DFT results

formula	case	theory	remark	log10 of the site-normalized net reaction rate in s⁻¹ at 250 °C, with competing channels neglected	log10 of the site-normalized net reaction rate in s⁻¹ at 400 °C, with competing channels neglected	log10 of the site-normalized net reaction rate in s⁻¹ at 550 °C, with competing channels neglected
a-Si<sub>3</sub>N<sub>4</sub> surface bearing 4.3 NH<sub>2</sub> groups and 4.3 NH groups per nm²	reaction [C4H10O3Si]H* + MoO2Cl2 → [C4H10O3Si]MoO2Cl* + HCl at a full inhibitor layer of butyltrihydroxysilane (bound by Si(nBu)(OH)3 + NH2* → SiC4H11O3* + NH3; 3.4 per nm²), surface cell area 1.16 nm², p = 10 Pa	transition-state theory on r2SCAN+rVV10	not checked against measurements; an unconfirmed saddle; its edge-sharing tetrahedra may be unusually reactive; one patch of a glass that a learned potential made; the separated products may be too high; the slab has a lower form; with estimated vibrations	-1.1	-1.0	-1.0